Simulation summary

Li<sub>3</sub>CoO (space group R-3m, no. 166)
functional: vdW-DF2
calculated energy band gap: 0.00 eV